DFT (LDA) gives a sheet of CrGaS2Br2 in Pmm2 (1 layer) a net magnetic moment μ of 0.50 μB per atom.
LAK predicts that a neutral Y vacancy in LaYAl2O6 in Imm2 (40-atom cell, from the pure elements) (remark: doubtful: it includes the strain energy of another functional's geometry) has an energy of formation of 12.76 eV.
hybrid DFT (HSE06) predicts that a (110)-oriented surface of indium aluminum nitride (InAlN$_2$) in I$\bar{4}$2d (8.2 Å thick layer) has a calculated energy band gap of 2.13 eV. As measured, Al0.5In0.5N (alloy, wurtzite, P63mc) has an optical gap of 2.56 eV (film, sputtered on sapphire, degenerate n-type 10^20-10^21 cm-3, Burstein-Moss shifted).
rev-vdW-DF2 gives $\mathrm{Sn_{Ge}}^{0}$ (next to 4 Ge) in tin germanide (SnGe$_3$) in P$\bar{4}$m2 (supercell of 32 atoms) a D(E) averaged from about 0.4 eV below to about 0.4 eV above E$_F$ of 0.068 states/eV per atom.
DFT-PBEsol gives a (001)-oriented surface of vanadium chromium oxide (VCr$_2$O$_6$) in P4$_2$/mnm (17.1 Å thick layer) a mean NN distance of 1.838 Å, a geometric slab thickness excluding atomic radii of 15.69 Å and a minimum nearest-neighbour distance of 1.779 Å.
PET-OMat-S (machine-learned potential) predicts that the Rh-Co-Ni-Ti compound Rh$_2$CoNiTi$_4$ in P4/mmm has a c$_{44}$ of 54.22 GPa, a max. Γ phonon freq. (computed cell) of 311.0 1/cm and a Poisson's ratio from the Hill-averaged bulk and shear moduli of 0.425.
DFT (LDA) predicts that the (11-20) surface of NaYF4 in R-3m (3.8 Å film) has an E$_{vac}$ − E$_{CBM}$ of 1.79 eV.
DFT (r2SCAN) gives a two-dimensional (2D) nanosheet of molybdenum sulfoselenide (MoSeS) in C2/m (1 monolayer) (remark: doubtful: it includes the strain energy of another functional's geometry) a formation energy from the elements of -0.85 eV per atom.